According to HSE06 on r2SCAN geometries, a Ga atom (bonded to 5 O at 1.91 to 2.19 Å) in low-density amorphous InGaZnO4 (5.53 g/cm³) (pristine structure from quench run 2) (remark: such values missed their lab check; a learned potential made the glass) has a quadrupole coupling C_Q of ⁷¹Ga of 9.9 MHz. According to LAK on r2SCAN geometries, a Ga atom (bonded to 5 O at 1.92 to 1.99 Å) (the higher in coupling of 2 such) in Ga2O3 in the amorphous phase (pristine structure from quench run 2) (remark: such values missed their lab check; a learned potential made the glass) has a quadrupole coupling C_Q of ⁷¹Ga of -13.3 MHz. At the r2SCAN with semicore states level, a Ga atom (bonded to 6 O at 1.90 to 2.16 Å) in a-In–Ga–Zn–O with cation ratio In:Ga:Zn = 1:4:1 (pristine structure from quench run 2) (remark: such values missed their lab check; a learned potential made the glass) shows a quadrupole coupling C_Q of ⁷¹Ga of -22.6 MHz. At the r2SCAN level, a Ga atom (bonded to 5 O at 1.81 to 2.01 Å) in amorphous In-Ga-Zn oxide (In:Ga:Zn = 3:2:1) (defect-free, quenched sample 1) (remark: such values missed their lab check; a learned potential made the glass; the sign means little, as η is near 1) shows a quadrupole coupling C_Q of ⁷¹Ga of 22.8 MHz and a field-gradient asymmetry η of 0.93. At the LAK on r2SCAN geometries level, a Ga atom (bonded to 4 O at 1.81 to 1.91 Å) in amorphous In-Ga-Zn oxide (In:Ga:Zn = 1:3:2) (defect-free, quenched sample 4) (remark: such values missed their lab check; a learned potential made the glass; the sign means little, as η is near 1) shows a quadrupole coupling C_Q of ⁷¹Ga of -15.0 MHz. At the HSE06 on r2SCAN geometries level, a Ga atom (bonded to 4 O; 3.06 Å from the defect) at interstitial H (charge -1; as H on metal; nearest metals Zn at 1.7 Å, Ga at 1.7 Å, Zn at 2.8 Å, Zn at 2.9 Å and Ga at 3.1 Å) in a-In–Ga–Zn–O with cation ratio In:Ga:Zn = 5:1:3 (remark: such values missed their lab check; a learned potential made the glass; usually not the lowest form at this charge; includes a lasting rearrangement of the glass) shows a quadrupole coupling C_Q of ⁷¹Ga of -10.5 MHz. According to HSE06 on r2SCAN geometries, a Ga atom (with a share of the trapped electrons; neighbours O at 1.83, 1.90 and 1.91 Å; nearest metal Ga at 2.46 Å; 1.74 Å from the defect) at an O vacancy holding one H (charge -1; as H on metal; the missing O was bonded to 2 Ga and 1 Zn; nearest metals Ga at 1.6 Å, Ga at 1.7 Å, Zn at 2.1 Å, Zn at 2.6 Å and Zn at 3.5 Å) in amorphous Ga-Zn-O with Ga:Zn = 1:2 (remark: such values missed their lab check; a learned potential made the glass; metals trap two of the electrons, and in HSE06 such forms are almost never as stable as charge +1) has a quadrupole coupling C_Q of ⁷¹Ga of -20.5 MHz and a field-gradient asymmetry η of 0.33. According to LAK on r2SCAN geometries, a Ga atom (bonded to 4 O; 3.56 Å from the defect) at interstitial H (charge -1; as H on metal; nearest metals Zn at 1.6 Å, In at 2.2 Å, Ga at 2.2 Å, Ga at 3.3 Å and Zn at 3.6 Å) in a-In–Ga–Zn–O with cation ratio In:Ga:Zn = 1:2:1 (remark: such values missed their lab check; a learned potential made the glass; usually not the lowest form at this charge; includes a lasting rearrangement of the glass) has a quadrupole coupling C_Q of ⁷¹Ga of -17.7 MHz. According to HSE06 on r2SCAN geometries, a Ga atom (neighbours O at 1.84, 1.85 and 1.85 Å; H at 1.61 Å; nearest metal Ga at 3.02 Å; 1.61 Å from the defect) at an O vacancy holding two H (charge 0; as two H on metals; the missing O was bonded to 2 In and 1 Ga; nearest metals Ga at 1.9 Å, In at 2.1 Å, In at 2.2 Å, Ga at 3.6 Å and In at 3.7 Å) in amorphous In-Ga-O with In:Ga = 1:1 (remark: such values missed their lab check; a learned potential made the glass) has a quadrupole coupling C_Q of ⁷¹Ga of 12.7 MHz and a field-gradient asymmetry η of 0.48. According to r2SCAN with semicore states, a Ga atom (bonded to 4 O at 1.82 to 1.93 Å) in amorphous In-Ga-O with In:Ga = 3:1 (pristine structure from quench run 3) (remark: such values missed their lab check; a learned potential made the glass; the sign means little, as η is near 1) has a quadrupole coupling C_Q of ⁷¹Ga of 18.2 MHz. According to HSE06 on r2SCAN geometries, a Ga atom (bonded to 4 O; 3.21 Å from the defect) at interstitial H (charge -1; as a hydroxyl; nearest metals Ga at 2.5 Å, Ga at 2.7 Å, In at 2.8 Å, In at 3.0 Å and Ga at 3.2 Å) in a-In–Ga–Zn–O with cation ratio In:Ga:Zn = 2:3:1 (remark: such values missed their lab check; a learned potential made the glass; it may ionize in a larger cell; metals trap two of the electrons, and in HSE06 such forms are almost never as stable as charge +1; the sign means little, as η is near 1) has a quadrupole coupling C_Q of ⁷¹Ga of -17.7 MHz. According to r2SCAN, a Ga atom (bonded to 4 O; 3.23 Å from the defect) at an O vacancy holding one H (charge -1; as H on metal; the missing O was bonded to 2 Ga and 1 Zn; nearest metals Ga at 1.2 Å, Ga at 1.8 Å, Zn at 2.5 Å, Ga at 3.3 Å and Ga at 3.3 Å) in amorphous Ga-Zn-O with Ga:Zn = 5:1 (remark: such values missed their lab check; a learned potential made the glass; metals trap two of the electrons, and in HSE06 such forms are almost never as stable as charge +1; the sign means little, as η is near 1) has a quadrupole coupling C_Q of ⁷¹Ga of 11.5 MHz and a field-gradient asymmetry η of 0.91.